Computed values

Formula  Space group  Case  experiment  Method  Result
SiSrZn  P6̄m2  -  -  PET-OMat-S (machine-learned potential)  bulk modulus B0 49 GPa
Cd₆SeTe₅  Cm  -  -  r2SCAN  direction-averaged hole mass mh (harmonic mean) 0.259 m_0
Hg₆Mg₄SbTe₁₃Zn₄  P1  -  -  r2SCAN  cell parameter a 8.963 Å; unit cell dimension b 10.18 Å; unit-cell parameter c 11.98 Å
FeIr₃Zn₂  Cmmm  -  -  OFR2  theoretical E_gap 0.00 eV
VPt2S3Se3  Cm  sheet, 1 layer  -  r2SCAN+D3(BJ)  largest local spin magnetic moment μ_spin 1.318 Bohr magnetons
Cs2CaZn2Se4  C2/m  -  -  PET-OMAD-S+D3(BJ) (machine-learned potential)  isotropic shear modulus μ (Hill approximation) 18.12 GPa; E_Hill 45.97 GPa; largest normal-mode wavenumber at the simulation cell's Brillouin-zone center 251.4 cm^-1; Voigt-Reuss-Hill Poisson ratio ν_VRH 0.269; polycrystalline longitudinal elastic wave velocity vl 3.329 km s⁻¹; polycrystalline transverse sound velocity 1.873 km s⁻¹
Mn  Pm3̄n  -  Mn (I-43m): density = 7.43 g/cm³  PBEsol  cell parameter a 4.366 Å; crystal density 8.768 g/cm3; average nearest-neighbour interatomic distance 2.247 Å; minimum interatomic distance 2.183 Å
ordered BaSn₀.₅Si₀.₂₅Ge₂.₂₅  Cm  -  -  PBEsol  crystal density 6.212 g/cm3; average nearest-neighbour interatomic distance 2.784 Å; cell parameter a 11.16 Å; unit cell dimension b 10.98 Å; unit-cell parameter c 8.458 Å; lattice parameter β (conventional cell) 130.8 deg